Simulation summary

Formula & Symmetry & Case & Functional & Remark & Surface energy γ [J/m2] & experiment \\
\hline
wurtzite BN & - & (10$\bar{1}$0)-oriented surface, film thickness 8.8 Å & PBE & doubtful: it includes the strain energy of another functional's geometry & 2.0 & - \\
orthorhombic CoNiGe$_{2}$ & Pmc2$_{1}$, #26 & (010)-oriented surface, film thickness 6.0 Å & MACE-MPA-0 (machine-learned potential) & - & 1.8 & - \\
rhombohedral In$_{2}$CO & R3m, #160 & (11$\bar{2}$0)-oriented surface, film thickness 9.2 Å & SevenNet-l3i5 (machine-learned potential) & - & 1.0 & - \\
anatase TiO$_{2}$ & I4$_{1}$/amd, #141 & (100)-oriented surface, film thickness 7.5 Å & Buckingham (force field) & - & 1.7 & TiO2 (anatase, I41/amd): mean surface energy 0.74 J/m² (anhydrous surface) \\
orthorhombic Ga$_{2}$PAs & Pmn2$_{1}$, #31 & (100)-oriented surface, film thickness 3.9 Å & r2SCAN & doubtful: it includes the strain energy of another functional's geometry & 0.6 & - \\
B1 PbTe & - & (001)-oriented surface, film thickness 12.9 Å & PET-OMAD-S (machine-learned potential) & - & 0.2 & - \\
orthorhombic Ag$_{2}$Se & Cmcm, #63 & (010)-oriented surface, film thickness 7.8 Å & PBEsol & - & 0.2 & - \\
tetragonal BaAl$_{4}$ & I4/mmm, #139 & (100)-oriented surface, film thickness 11.3 Å & PET-OMAD-S (machine-learned potential) & - & 0.8 & - \\
monoclinic Mg$_{2}$Hg$_{2}$ZnTe$_{5}$ & Cm, #8 & (010)-oriented surface, film thickness 6.8 Å & r2SCAN & doubtful: it includes the strain energy of another functional's geometry & 0.3 & - \\
ZrB12 & Fm-3m & (001) surface, 3.7 Å film & PET-MAD-S 1.6 (machine-learned potential) & - & 3.5 & - \\
IrCoNiCu & Pmm2 & (110) surface, 4.2 Å film & PBE & - & 1.9 & - \\
trigonal Co$_{3}$ZnSi$_{5}$ & P3m1, #156 & (11$\bar{2}$0)-oriented surface, film thickness 3.8 Å & PBE & - & 1.5 & - \\
orthorhombic Ti$_{2}$ZnSi & Pmmm, #47 & (110)-oriented surface, film thickness 4.5 Å & PBEsol & - & 1.8 & - \\
orthorhombic Fe$_{2}$Co & Fmmm, #69 & (100)-oriented surface, film thickness 7.0 Å & PBEsol & - & 2.9 & - \\
trigonal CdZnS$_{2}$ & P3m1, #156 & (11$\bar{2}$0)-oriented surface, film thickness 7.9 Å & PBEsol & - & 0.4 & - \\
orthorhombic Mg$_{6}$SiSn$_{2}$ & Immm, #71 & (001)-oriented surface, film thickness 21.0 Å & LDA & doubtful: it includes the strain energy of another functional's geometry & 0.7 & - \\
cubic TiFe & Pm$\bar{3}$m, #221 & (110)-oriented surface, film thickness 16.5 Å & r2SCAN+rVV10 & doubtful: it includes the strain energy of another functional's geometry & 3.2 & - \\
rhombohedral Ga$_{2}$AlB$_{2}$P$_{5}$ & R3m, #160 & (11$\bar{2}$0)-oriented surface, film thickness 5.4 Å & PET-OMat-S (machine-learned potential) & doubtful: the cells may differ in a second way, such as a distortion that only some of them made, so their differences needn't come from the stated change & 0.6 & - \\
rhombohedral GeSiCSn & R3m, #160 & (11$\bar{2}$0)-oriented surface, film thickness 7.5 Å & SevenNet-0 (machine-learned potential) & - & 0.7 & - \\
orthorhombic Ru$_{2}$Rh & Cmcm, #63 & (001)-oriented surface, film thickness 4.3 Å & PET-OMat-S (machine-learned potential) & - & 2.4 & - \\
WC-type CrC & - & (11$\bar{2}$0)-oriented surface, film thickness 6.7 Å & PBEsol & doubtful & 3.9 & - \\
monoclinic Zr$_{4}$CN$_{3}$ & C2/m, #12 & (010)-oriented surface, film thickness 4.9 Å & PBEsol & - & 3.2 & - \\
rocksalt InN & Fm$\bar{3}$m, #225 & (001)-oriented surface, film thickness 9.4 Å & LDA & doubtful: it includes the strain energy of another functional's geometry & 1.1 & - \\
zincblende ZnSe & - & (110)-oriented surface, film thickness 10.0 Å & PBEsol & - & 0.4 & surface energy 0.6 J/m² ((110) face, fracture energy, fracture experiments) \\
tetragonal Mg$_{2}$CaSn$_{2}$S$_{5}$ & I4/mmm, #139 & (100)-oriented surface, film thickness 6.0 Å & PW91 & doubtful: it includes the strain energy of another functional's geometry & 0.8 & - \\
MoAg & P21/m & (010) surface, 10.2 Å film & PBEsol & - & 2.1 & - \\
corundum-type Ti$_{2}$O$_{3}$ & R$\bar{3}$c, #167 & (0001)-oriented surface, film thickness 4.6 Å & PBE & doubtful: it includes the strain energy of another functional's geometry & 1.1 & - \\
ScCuS2 & P3m1 & (11-20) surface, 5.6 Å film & r2SCAN & doubtful: it includes the strain energy of another functional's geometry & 0.8 & - \\
rocksalt ThN & - & (001)-oriented surface, film thickness 10.2 Å & r2SCAN+rVV10 & doubtful: it includes the strain energy of another functional's geometry & 1.4 & - \\
D019 WCo$_{3}$ & - & (0001)-oriented surface, film thickness 4.1 Å & AM05 & doubtful: it includes the strain energy of another functional's geometry & 3.3 & - \\
trigonal CoAgCu & P3m1, #156 & (11$\bar{2}$0)-oriented surface, film thickness 4.0 Å & PBEsol & not the ground state & 1.6 & - \\
orthorhombic CrSb$_{2}$ & Pnnm, #58 & (001)-oriented surface, film thickness 4.7 Å & PBEsol & - & 0.9 & - \\